Simulation summary

| Compound | Space group | Theory | Mean electron mass [m_e] |
|---|---|---|---|
| cubic Al₂AsSb | F4̄3m | PBEsol | 0.09 |
| orthorhombic CaSrHf₂O₆ | Amm2 | r2SCAN | 0.75 |